FeNiB₂ in I4̄m2, #119 was studied in WC, where its N(E) within ~0.2 eV of E_F equals 0.614 states/eV per atom, its spin polarisation of the electronic states near the Fermi level equals -42.06 % and its maximum site-projected spin moment equals 1.093 μB.